Ti4MoC4 in I4/m, (001) surface, 6.5 Å film / r²SCAN+SOC / DOS within ~0.2 eV of EF 0.400 states/eV per atom
RbCoF3 in P4/mmm, Cu_Co center, 1 in 6 / r²SCAN-L / DOS spin polarization near EF 9.01 % / total magnetic moment per cell 2.389 μ_B / maximum spin magnetic moment on a single atom 2.741 μ_B
Pt3AgGa2 (110) in P4/mmm, 8.1 Å film / DFT-r2SCAN / average nearest-neighbor distance 2.572 Å / separation of the film's two opposite outermost atomic planes 6.790 Å / minimum atomic pair distance r_min 2.437 Å
famatinite-type Cu3AsSe4, Te_Se center, 1 in 16 / PET-MAD-S 1.6 (machine-learned potential) / ΔE_sub 0.33 eV
Zr4CoNi in I422, neutral v_Zr center, 24-atom cell / DFT-PBEsol / DOS within ~0.4 eV of EF 1.181 states/eV per atom
Ba5Cr5O14 in P-3m1, F_O center (2-fold site), 1 in 14 / DFT-r2SCAN (remark: not the ground state) / calculated energy of the lowest unoccupied state relative to the highest occupied state 0.369 eV
Ti4CuBi2 in I4/mcm / DFT-r2SCAN / DOS within ~0.4 eV of EF 1.151 states/eV per atom
Cs2SiF6 in Fm-3m, Ga substituting for Si, 1 in 4 / DFT-r2SCAN / total magnetic moment per cell 0.999 μ_B / maximum spin magnetic moment on a single atom 0.126 μ_B
Ge5Si in P21, neutral Ge vacancy (site 4 of 5), 24-atom cell, Si-rich / DFT (LDA) (remark: doubtful: it includes the strain energy of another functional's geometry) / energy of formation 2.48 eV
ZrAuGa2 in P4/mmm, Li_Ga center, 1 in 16 / DFT-PBEsol / DOS within ~0.4 eV of EF 0.411 states/eV per atom
TaNbMoP3 in P3m1, Te_P center (next to 3 Nb and 3 Ta), 1 in 12 / DFT-r2SCAN (remark: doubtful: two programs disagree under PBEsol) / ΔE_sub 2.59 eV
Mn3Ir in Pm-3m, (111) surface, 8.2 Å film / DFT-r2SCAN (remark: doubtful) / magnetic moment 3.32 μB per atom
YZr5Zn6 in Immm, (001) surface, 14.1 Å film / WC / DOS within ~0.2 eV of EF 0.891 states/eV per atom
In2MnZr2S6 in C2/m / DFT-PBEsol (remark: not the ground state; doubtful: the moment doesn't fit the electron count, so bands are partly filled on this k-mesh) / calculated energy of the lowest unoccupied state relative to the highest occupied state 0.000 eV
TaIr2 in I4_1/amd / DFT-r2SCAN / E_form -0.72 eV atom⁻¹
Ir4Ni in I4/m / PET-OMat-S (machine-learned potential) / volume 13.9 Å³ per atom
Ta2WSe4Te2 in P3m1, I substituting for Se (site 2 of 4), 1 in 16 / r²SCAN+rVV10 / unit-cell parameter a 3.486 Å / cell parameter along the c axis 20.89 Å / ⟨d⟩ from the doped site to its 3 NNs 2.867 Å / ΔV/V (per-atom volumes) 1.464 %
CsKAgSb (110) in Ama2, 10.2 Å film / DFT-HSE06 / EA 1.29 eV
Y4GaScN6 in C2/m / DFT-HSE06 / mean Y–neighbor distance (6 nearest neighbors) 2.391 Å / mean Ga–neighbor distance (6 nearest neighbors) 2.350 Å
IrCoNi2Al4 in I4mm / DFT-HSE06 / DOS within ~0.2 eV of EF 0.330 states/eV per atom
Ca4YIn5 in P4/mmm / DFT-PBEsol / lowest q = 0 optical phonon frequency ν_opt (minus sign if imaginary) 47.03 cm^-1
La3NiIn3Ge2 (10-10) in P-62m, 12.9 Å film / DFT-r2SCAN / electron work function 2.85 eV
SrPbTi2O6 in C2/m, neutral Ti_Sr center, 40-atom cell / r²SCAN+rVV10 (remark: doubtful: the moment doesn't fit the electron count, so bands are partly filled on this k-mesh) / total magnetic moment per cell 1.831 μ_B / maximum spin magnetic moment on a single atom 0.458 μ_B
ordered PtSe0.25S0.75 in Pm-3m / BEEF-vdW (remark: doubtful) / E_form 0.04 eV atom⁻¹